According to PBEsol ΔSCF on r2SCAN+rVV10 geometries, a C atom (in a molecule with no bond to the surface; bonded to 3 H and C; one of 3 alike) of intact adsorbed dicobalt hexacarbonyl tert-butylacetylene on β-Si₃N₄(0001) (6.0 NH₂/nm², 6.0 NH/nm²) (coverage = 0.67/nm2) (remark: its lab check passed, but had no case like this) has an E_B(C 1s) (adsorbate-free surface E_vac = 0, calibrated to one experimental line) of 289.51 eV. At the HSE06 ΔSCF on r2SCAN+rVV10 geometries level, a C atom (bonded to 3 H and C; one of 3 alike) of intact adsorbed dicobalt hexacarbonyl tert-butylacetylene on fluorinated (1̄11) facet of m-HfO₂ (θ_F = 18.3 nm⁻²) (coverage = 0.76/nm2) (remark: its lab check passed, but had no case like this; the surface is metastable, as it has a lower form; a bond of the surface opens; less sure, as electrons probably drifted into a level that the hole pulls down) shows an E_B(C 1s) (adsorbate-free surface E_vac = 0, calibrated to one experimental line) of 290.63 eV.